HSE06 run on O interstitial near the SiO2–Si(110) interface, 0.3 Å into the Si from interface 1, bonded to 3 Si at charge +2, bonded to 2 Si at charge 0, Fermi level at the VBM of Si, against O2 molecules (remark: one site in one model; not checked against measurements) finished: ΔE_f, charge state 0 = -3.92 eV
rev-vdW-DF2 run on Mo(CH2CHCHCH2)2(CH2CHCCH2) adsorbed on Mo(110) (remark: this method missed its lab check) finished: formation energy referenced to solid Mo and gas-phase CH4 and H2 = 7.81 eV
HSE06 run on V_O near the a-HfO2/a-In2O3 interface, distance to interface 2 = 0.3 Å, in a-In2O3, neighbors 2 × Hf, 2 × In, E_F − E_VBM(a-In2O3) = 0, μ from the O2 molecule (remark: one site in one model; not checked against measurements) finished: ΔE_f, charge state 0 = 4.25 eV
HSE06 run on H_O in low-density a-InGaZnO4 (5.24 g/cm³), mean across 3 sites, each next to 2 In and 2 Zn, Fermi level at the bottom of the conduction band, with respect to ½O2 and ½H2 (remark: a learned potential made the glass; not checked against measurements; some of its traps are shallow in r2SCAN, and may ionise in a larger cell) finished: ΔE_f (charge -1) = 3.68 eV
r2SCAN+rVV10//rev-vdW-DF2 run on Ta(N(CH3)2)2(NH3) adsorbed on N-terminated ε-TaN(10-11) (remark: the same calculation in rev-vdW-DF2 missed its lab check) finished: E_f (vs. Ta(s), CH4(g), NH3(g), H2(g)) = 0.08 eV
DD-PBE0 run on one N atom replacing one O atom in amorphous In-Ga-Zn oxide (In:Ga:Zn atomic ratio 4:1:1), on the oxygen site formerly bound to gallium at 2.00 Å, zinc at 2.07 Å and indium at 2.27 and 2.30 Å, Fermi energy at the conduction band edge, with respect to ½N2 and ½O2 (remark: a learned potential made the glass; not checked against measurements, and a related check on crystals missed; one site in one model) finished: ΔE_f (charge +1) = 5.23 eV, ΔE_f (charge -1) = 4.15 eV
HISS run on O interstitial near the Si4O5N2–Si(001) interface, 0.5 Å into the Si from interface 2, bonded to 2 Si at charge 0, Fermi level at the VBM of Si, against O2 molecules (remark: one site in one model; not checked against measurements) finished: ΔE_f, charge state 0 = -4.57 eV
RPBE//rev-vdW-DF2 run on Ir(acac)(CO) adsorbed on the Ir(111) surface, acac: acetylacetonate (remark: the same calculation in rev-vdW-DF2 missed its lab check) finished: E_f (vs. Ir(s), CH4(g), H2O(g), H2(g)) = 8.16 eV
optB88-vdW//rev-vdW-DF2 run on CCH2CH2CHCHCH2CHCH ring adsorbed on Rh(211) (remark: the same calculation in rev-vdW-DF2 missed its lab check) finished: formation energy referenced to gas-phase CH4 and H2 = 5.99 eV
RPBE//rev-vdW-DF2 run on Ti(CH3)Cl2 on the Si-terminated (021) facet of TiSi2 in the C49 structure (axis convention a < c < b) (remark: the same calculation in rev-vdW-DF2 missed its lab check; the surface itself rearranges) finished: E_f (vs. Ti(s), CH4(g), HCl(g), H2(g)) = -1.97 eV
r2SCAN run on interstitial fluorine in amorphous gallium zinc oxide (Ga:Zn = 1:2), site of a threefold-coordinated fluoride anion at charge -1, F–Zn distances of 2.04, 2.07 and 2.23 Å, Fermi energy at the conduction band edge, with respect to ½F2 (remark: a learned potential made the glass; not checked against measurements; one site in one model) finished: ΔE_f (charge -1) = -3.52 eV
optB88-vdW//rev-vdW-DF2 run on Al(C2H5)2Cp adsorbed on Al/Ir-terminated IrAl(110) (remark: the same calculation in rev-vdW-DF2 missed its lab check) finished: formation energy (against Al(C2H5)2Cp(g)) = -3.00 eV, formation energy referenced to solid Al and gas-phase CH4 and H2 = 5.42 eV